## CuGeZr (P4/nmm)
DFT (r2SCAN) results
ΔE$_f$: -0.65 eV atom⁻¹